Simulation summary

DFT-PBEsol gives Y₃FeIn₅ (P-62m, hexagonal) (remark: not the ground state; doubtful) a magnetocrystalline anisotropy energy (positive for an easy axis) of 0.109 meV per atom and an orbital magnetic moment μL of the most magnetic species of 0.181 μ_B.
DFT-HSE06 predicts that Sr₂NiPtO₆ (P-3m1, trigonal) has a calculated lowest direct bandgap of 2.457 eV.
r²SCAN+D3(BJ) predicts that SnPt₂Se₆ (C2/m, monoclinic) has a minimum first-shell distance around Pt of 2.501 angstrom and a maximum first-shell Pt–neighbour separation r_max of 2.519 angstrom.
DFT-HSE06 predicts that PbCd₄Se₅ (Imm2, orthorhombic) (uniaxially strained by -4.5% along [001]) has a maximum first-shell Se–neighbour separation r_max of 2.986 angstrom and a mean transverse normal strain of 1.889 %.
MACE-MPA-0 (machine-learned potential) gives ordered In₀.₆Al₀.₄Sb₀.₆As₀.₄ (Cm, monoclinic) (+1% equibiaxial strain in (001)) a strain energy per atom of 1.329 meV per atom and a mean in-plane stress σ∥ (positive = tensile) of 0.693 GPa.
DFT-PBEsol gives BaSr3S4 (P4/mmm) a lowest optical-branch frequency at the BZ center (negative for an imaginary mode) of 52.51 cm^-1.
r²SCAN+D3(BJ) gives ordered Bi₂S₁.₅Te₁.₅ (Cm, monoclinic) (+3% equibiaxial strain in (0001)) a unit-cell edge length a of 7.484 angstrom, a b-axis lattice constant of 4.320 angstrom, a c-axis length of 19.32 angstrom, a density of 7.050 g/cm^3, a mean nearest-neighbor separation of 2.982 angstrom and a minimum first-shell distance around Te of 3.037 angstrom.
OFR2 predicts that Au2Co2TeO6 (C2/m) (+4.5% biaxial strain in the (010) plane, other dimensions held) has a net spin moment of 0.55 μB per atom.
r²SCAN+rVV10 predicts that GeO (germanous oxide) (Cmce, orthorhombic) has a CBM effective mass of 0.38 mₑ.
DFT (LDA) predicts that Ni₅GaSe₂ (I4/mmm, tetragonal) has a mean density of states in a window of roughly ±0.2 eV centred on EF of 0.559 states/eV per atom.
EAM (force field) predicts that Mg5Pd4Co (P4/mmm) has an elastic tensor component C11 of 83.50 GPa, an elastic tensor component C12 of 102.7 GPa, an elastic tensor component C13 of 93.28 GPa, an elastic tensor component C33 of 105.4 GPa and an elastic tensor component C44 of 62.98 GPa.
When Ta2O5 (β, orthorhombic) is measured, the formation enthalpy is -2047.3 kJ/mol. DFT-r2SCAN gives B-ditantalum pentoxide a formation energy from the elements of -3.11 eV per atom.
PBEsol+D3 gives Ag2ZnSiS4 (Pc) (at 3 GPa) a harmonic mean of the directional hole effective masses of 0.845 mₑ.
DFT-PBEsol gives Ta₂VWN₄ (P3m1, trigonal) a mean density of states in a window of roughly ±0.2 eV centred on EF of 0.251 states/eV per atom.
DFT-HSE06 gives La₂RhPdB₂N₂ (P-4m2, tetragonal) a bulk modulus B0 of 164 GPa.
r²SCAN+rVV10 gives VHfS₂Se₂ (C2/m, monoclinic) a density of 5.839 g/cm^3, a mean nearest-neighbor separation of 2.475 angstrom, a unit-cell edge length a of 13.36 angstrom, a b-axis lattice constant of 3.519 angstrom, a c-axis length of 6.122 angstrom and a conventional unit-cell parameter β of 116.9 °.
PBEsol+DMFT predicts that Cr₂PdTe₆ (P-31m, trigonal) has a largest screened d-shell local moment in the paramagnetic phase of 3.058 μ_B and a largest instantaneous d-shell moment m_inst of 3.330 μ_B.
DFT (LDA) gives Ta₃Ir₂PdGaAl₂ (Amm2, orthorhombic) (remark: doubtful: it includes the strain energy of another functional's geometry) a formation energy from the elements of -0.58 eV per atom.
HSE12s predicts that Nb₂VW (P4/mmm, tetragonal) (remark: without LO-TO splitting) has a highest-frequency Γ mode without LO–TO splitting of 267 cm^-1.
PET-OMat-S (machine-learned potential) predicts that Hf₁₀In₆N (P-31m, trigonal) has an average volume per atom of 20.9 A^3/atom.
DFT (LDA) predicts that AsGaO₃ (P4mm, tetragonal) has a CBM effective mass of 0.31 mₑ.
DFT-r2SCAN gives Sc₂Se (P6₃mc, hexagonal) an average volume per atom of 22.8 A^3/atom.
DFT-PBEsol predicts that CoNi₄Ru₂Al₄ (P3m1, trigonal) (shear strain of +2.25% between the [11-20] and [1-100] directions) has a mean density of states in a window of roughly ±0.4 eV centred on EF of 0.949 states/eV per atom, a spin polarization near the Fermi level of -8.50 %, a maximum local spin moment of 0.288 μ_B, a strain energy per atom of 1.312 meV per atom and a shear stress component of 1.478 GPa.
SevenNet-l3i5+D3(BJ) (machine-learned potential) predicts that Hf₂TeSeH₂Br₂ (Pm, monoclinic) has a bulk modulus B0 of 65 GPa.
MACE-MPA-0 (machine-learned potential) gives Fe₄Co₅ (I4/mmm, tetragonal) a lowest optical-branch frequency at the BZ center (negative for an imaginary mode) of 95.76 cm^-1.
DFT-PBEsol predicts that Ga2Mg5Bi (I4/mmm) (+0.8% biaxial strain in the (001) plane) has a mean density of states in a window of roughly ±0.2 eV centred on EF of 0.413 states/eV per atom, a strain energy per atom of 0.661 meV per atom and a mean in-plane stress σ∥ (positive = tensile) of 0.583 GPa.
Measurements on AuCu3 (fcc, Fm-3m) find a Young's modulus of 114.74 GPa (polycrystal). DFT-PBEsol gives AuCu₃ (Pmm2, orthorhombic) a mean density of states in a window of roughly ±0.2 eV centred on EF of 0.333 states/eV per atom, a Hill-averaged shear modulus GH of 45.50 GPa, an E_VRH of 125.1 GPa, a Poisson's ratio (Voigt–Reuss–Hill average) of 0.374, a speed of sound (longitudinal, polycrystalline) of 4.271 km s⁻¹ and an aggregate shear-wave velocity VS of 1.915 km s⁻¹.
DFT-PBEsol predicts that a sheet of GaB3N2P2 has a mean 2D Young's modulus of 186.8 N/m.
HSE06+D3 gives ordered InTe₀.₅Se₀.₂₅S₀.₂₅ (R3m, rhombohedral) (+0.75% equibiaxial strain in (0001)) a calculated lowest direct bandgap of 0.868 eV, a strain energy per atom of 0.801 meV per atom and a mean in-plane stress σ∥ (positive = tensile) of 0.516 GPa.
rVV10 gives MnC₁₈N₅H₁₆O₄ (P-1, triclinic) (remark: without LO-TO splitting) a highest-frequency Γ mode without LO–TO splitting of 3126 cm^-1.
SevenNet-l3i5 (machine-learned potential) gives Fe₂CuCo₂NiGa₂ (P-4m2, tetragonal) (remark: without LO-TO splitting) a highest-frequency Γ mode without LO–TO splitting of 261 cm^-1.
DFT-r2SCAN predicts that Ca₃RhO₆ (Fm-3m, cubic) has a R(589 nm) of 12.06 %, a n(589 nm) of 1.123, a k (589 nm) of 0.775, a n(193 nm) of 2.126 and a k (193 nm) of 1.058.